With BEEF-vdW + harmonic transition-state theory on rescaled rev-vdW-DF2 geometries and vibrations, we obtain for outward diffusion of B at the Mo/Si-terminated tetragonal MoSi2(110) surface (1.9 B atoms/nm², from its most stable site up to 2.15 Å deep to that on the surface) (remark: not checked against measurements; metastable, as a structure with a displaced host atom lies lower; the highest saddle may be that of a move along the surface; the saddle leads to a state with a displaced host atom) a decimal logarithm of the rate constant k in reciprocal seconds at 200 °C of 11.1, a decimal logarithm of the rate constant k in reciprocal seconds at 300 °C of 11.5 and a decimal logarithm of the rate constant k in reciprocal seconds at 400 °C of 11.7.